First-principles data

Al1 B3 Mo2 O9 (P-3) by r²SCAN+U => formation energy from the elements -2.6 eV/atom